Calculated properties

At the RPBE on r²SCAN geometries level, Ti_Ta in a-Ta4N5 (avg. over sites) (remark: not checked against measurements; a learned potential made the glass) shows a substitution energy relative to bulk Ti and bulk Ta of -1.08 eV.

According to RPBE on rescaled rev-vdW-DF2 geometries, C in place of one Si atom in the top plane of the Ni/Si-terminated NiSi(010) surface (axes b < a < c) (remark: the same calculation in rev-vdW-DF2 missed its lab check on pure metals) has an E_sub (C from CH4(g) − 2 H2(g), Si to Si(s)) of 3.71 eV and a ΔE_seg (this site minus the equivalent site at 5.0 Å depth) of -0.81 eV.

At the rev-vdW-DF2 level, As substituting for one Ti atom 4.6 Å beneath the Si/Ti-terminated (131) surface of C54 TiSi2 (a < b < c setting) (remark: this method missed its lab check on pure metals) shows an E_subst for As replacing Ti, with μ(As) = E(AsH3, gas) − (3/2)E(H2, gas) and μ(Ti) = E(solid Ti) per atom of 3.09 eV.

At the RPBE on rescaled rev-vdW-DF2 geometries level, Br in place of one Si atom 2.3 Å below the Mo/Si-terminated tetragonal MoSi2(110) surface (remark: the same calculation in rev-vdW-DF2 missed its lab check on pure metals) shows a Br-for-Si substitutional energy with μ(Br) = E(HBr, gas) − ½E(H2, gas) and μ(Si) = E(solid Si) per atom of 4.41 eV and a ΔE_seg (this site minus the equivalent site at 4.5 Å depth) of -0.26 eV.